Computed values

compound & symmetry & case & functional & remark & result \\
\hline
IrZrAs & P31m, no. 157 & neutral As-on-Ir antisite defect (As_Ir), 27-atom supercell & rMGGAC & - & DOS within ~0.4 eV of EF 0.452 states/eV per atom \\
In6TeS2Se3 & Cm, no. 8 & neutral missing In atom (v_In) (site 2 of 6), 36-atom supercell & r2SCAN+D3(BJ) & - & avg. 1NN radial relaxation around the defect (+ outward, − inward) -0.364 Å; displacement d_max of the most displaced host atom 1.365 Å \\
Ga4Tl4S6TeSe & Cm, no. 8 & - & optB88-vdW & doubtful: it includes the strain energy of another functional's geometry & formation energy per atom -0.4 eV/atom \\
Cu2Ni3La & P6/mmm, no. 191 & neutral native La interstitial (La_i), 36-atom cell, μi = μi(pure element) & r2SCAN+SOC & doubtful: it includes the strain energy of another functional's geometry & formation energy E_f 0.9 eV \\